Compound; Space group; System; Functional; Remark; Result; expt.
Ag2PdSn; P3m1; -; LAK; -; density of states within about 0.2 eV of the Fermi level 0.284 states/eV per atom; -
Cd2Cl12KRbSb2; C2; -; SCAN; doubtful: it includes the strain energy of another functional's geometry; energy of formation -1.39 eV/atom; -
C8HfSi3W4; P3m1; -; r2SCAN meta-GGA; -; volume 12.3 Å³/atom; -
Ti2MoNi; P4/mmm; on the lattice of Ti2MoPd; EAM (force field); -; "elastic constant C44 68.15 GPa; Poisson's ratio (Hill average) 0.304; longitudinal speed of sound in a polycrystal 5.266 km/s; transverse speed of sound in a polycrystal 2.794 km/s; elastic Debye temperature 364.1 K"; -
Cd2GeS6Sn; R3; -; r2SCAN+D3(BJ); -; "density 4.819 g/cm³; mean distance to the nearest neighbour 2.453 Å; lattice constant a 6.423 Å; lattice constant c 17.61 Å; mean distance from the Cd site to its 3 nearest neighbours 2.545 Å"; -
C18H8N4O2; C2/m; -; r2SCAN meta-GGA; doubtful; hole mass (harmonic mean over directions) 1.877 m_e; -
HfTi2Cr2N5; R3m; R3m order with 10% unlike pairs; GGA-PBEsol; not the ground state; energy of formation -1.31 eV/atom; -
epsilon-niobium nitride; -; -; DFT-LDA; doubtful: it includes the strain energy of another functional's geometry; energy of formation -1.39 eV/atom; NbN (phase not stated): formation enthalpy = -56.2 kcal/mol, or -1.22 eV/atom (298 K)